We ran r2SCAN on the Mg2VB5(150) surface [Cmcm, No. 63] and found that its surface energy is 2.2 J/m2.
When the TaWC(001) surface [P4/nmm, No. 129] (slab: large) is calculated with RPBE, the adsorption energy of H by RPBE is -0.09 eV.
When the Ti2Ru2Au2Al(001) surface [I4/mmm, No. 139] (slab: large) is calculated with r2SCAN, the adsorption energy of F by r2SCAN is -0.33 eV.
When the (0001) surface of InMo3O6 [P-62m] is calculated with r2SCAN, the work function is 2.9 eV.
We ran HSE06 on Hf2O2SeS [P21] and found that its theoretical least direct gap is 4.30 eV.
We ran r2SCAN+rVV10 on NaHoGe2Te4 [Pm] and found that its energy of formation is -0.8 eV/atom.
We ran r2SCAN+rVV10 on Mg4TeSe3 [R-3m] and found that its energy of formation is -1.3 eV/atom.
When K7BiTe2 [Immm, No. 71] is calculated with r2SCAN+rVV10, the theoretical band gap is 0.6 eV.
We ran r2SCAN+U+rVV10 on the (061) surface of CsMoReO7 [Cc] (remark: perhaps lowered by a distortion) and found that its surface energy is 0.6 J/m2.
We ran the study of a defect (r2SCAN+rVV10, against HSE06's band edges) on interstitial H in Hg2CdTeSe2 [Cmc21] and found that its defect's formation energy in mid-gap, under the growth that favours it is 0.95 eV.
When Cd7SnP16 [P1] is calculated with r2SCANh, the net moment is 0.0 μB/atom.
We ran r2SCAN on the BeSiAsP(11-1) surface [Cc, No. 9] and found that its surface energy is 1.2 J/m2.
We ran r2SCAN on CsTa2S4 [Pmmn, No. 59] and found that its bulk modulus is 54 GPa.
We ran HSE06 on praseodymium gallate [R-3c, No. 167] (remark: 4f moments left out) and found that its net moment is 0.0 μB/atom.
When MgZrAs2 [P63mc] (compare: mixture) is calculated with LDA, the volume in LDA is 19.79 Å³ per atom and the formation energy in LDA is -0.873 eV per atom.
When Zr3Pb2B4 [P-3m1, No. 164] is calculated with r2SCAN+rVV10, the volume is 15 Å³/atom.
When CrMoO4 [I41md, No. 109] is calculated with r2SCAN+U, the largest atomic moment is 2.41 μB, the magnetisation is 0.73 T and the lead of parallel spins over the best other order is 18 meV per magnetic atom.
We ran r2SCAN+rVV10 on orthorhombic germanium monosulfide [Pnma, No. 62] and found that its density is 4.12 g/cm³, its energy above competing phases is 20 meV/atom and its cohesive energy is 3.85 eV/atom. Experiment gives GeS (Pnma) a density of 4.24 g/cm³ (orthorhombic) and a cohesive energy of 715 kJ/mol (heats of formation).
We ran r2SCAN on TaVC2 [I41/amd] and found that its density is 10.38 g/cm³, its energy above competing phases is 66 meV/atom, its cohesive energy is 7.54 eV/atom and its states at Fermi level is 0.40 per eV per atom.
We ran r2SCAN on Ac2Si2S7 [P21/c, No. 14] and found that its bulk modulus is 52 GPa.
When Ra2Hf6N9 [P-1] is calculated with r2SCAN, the shear modulus is 61 GPa and the Young's modulus is 158 GPa.
We ran r2SCAN+rVV10 on NbMoTcS6 [P63/m, No. 176] and found that its theoretical band gap is 0.8 eV.
When RbLa2Ti2TaO10 [P21/c, No. 14] is calculated with r2SCAN, the mean surface energy of the equilibrium shape is 0.59 J/m², the share of the equilibrium shape on its main form of face is 61 %, the flatness of the equilibrium shape is 3.27, the elongation of the equilibrium shape is 1.01, the sphericity of the equilibrium shape is 0.72 and the formation energy of a 5 nm particle is -3.284 eV per atom.
We ran r2SCAN on the (01-15) surface of BaCa7N4Br4 [R3m] (remark: may be polar) and found that its surface energy is 0.5 J/m2.